amorphous InGaZnO4 surface bearing 6.9 OH groups per nm², reaction O-H* + Hf(NMe2)4 → O-Hf(NMe2)3* + HNMe2 (first ligand exchange), 1.16 nm² surface cell
functional: HSE06-D3(BJ)//r²SCAN+rVV10
remark: not checked against measurements; a more strongly bound state lies off this path; one patch of a glass that a learned potential made
adsorption energy before reaction (negative if bound): -1.88 eV